Simulation summary

formula & symmetry & system & method & result & experiment \\
\hline
orthorhombic CeSrO3 & - & - & HSE06 & magnetic moment per atom 0.00 μB/atom & - \\
Pd8GaGe2 & C2/m & - & isotropic Eliashberg theory in r2SCAN & r2SCAN-based critical temperature within the isotropic Migdal–Eliashberg formalism 0.4 K & - \\
La2MgSnO6 & P21/c & - & Boltzmann equation in the hybrid HSE06 & coherence (tunnelling) conductivity normalised to total κL at 300 K (HSE06 + BTE) 8.89 %; max-to-min anisotropy ratio of the phonon thermal conductivity at 300 K from HSE06 BTE calculations 1.23; HSE06 lattice thermal conductivity along the least conductive direction at 300 K 4.01 W/(m K); average phonon linewidth-to-frequency ratio at 300 K from the Boltzmann transport equation with HSE06 2.64 %; average lattice thermal conductivity at 300 K from the Boltzmann transport equation (HSE06) 4.50 W/(m K) & - \\
Nb3N2 & R-3c & - & r2SCAN & theoretical density 8.19 g cm⁻³; energy above the convex hull of competing phases 33 meV atom⁻¹; cohesive energy 6.89 eV/atom; density of states at the Fermi level 0.51 per eV per atom & - \\
Si2Se & P2_12_12, orthorhombic & (001) surface & r2SCAN+rVV10 & surface energy 0.22 J/m2 & - \\
chalcopyrite CuInSe2 & I-42d & - & HSE06 & theoretical E_gap 0.77 eV & band gap 1.04 eV (298 K) \\
Ho5Tl2Sb2 & Cmce & (401) surface & r2SCAN & work function 3.63 eV & - \\
Sn2BeMgP4 & I-4, tetragonal & - & AMSET without the carriers' screening of phonons (r2SCAN's bands fitted to HSE06's, with spin-orbit coupling) & p-type carrier mobility at 600 K computed with AMSET 53 cm²/Vs; (S²σ)_max for hole doping (AMSET, T = 600 K) 37.8 μW/(cm K²); AMSET thermopower at 600 K for 10¹⁹ cm⁻³ hole doping 426 μV/K; peak p-type ZT at 600 K with an assumed lattice thermal conductivity 1.03; AMSET hole mobility along the second-best axis at 600 K 55 cm²/Vs; hole POP scattering rate at 600 K (undoped crystal) 52.6 per ps & - \\